Computed values

Q: What does PBEsol on HSE06 geometries give for Al on C's site next to N on C's site in C (Fd-3m) (charge +1, spin 1/2, about Cs symmetry, nucleus: C with 4 C at 1.52 to 1.55 Å, 2.36 Å from the atom with the most spin, mean of 2 alike, the lower in isotropic coupling's size of 2 such) (remark: probably depends on the cell's size)?
A: The isotropic ¹³C hyperfine coupling a is 4.83 MHz, the axial ¹³C hyperfine coupling b (A∥ = a + 2b) is 2.61 MHz and the net spin on the atom (in its Voronoi cell) is 0.018 electrons.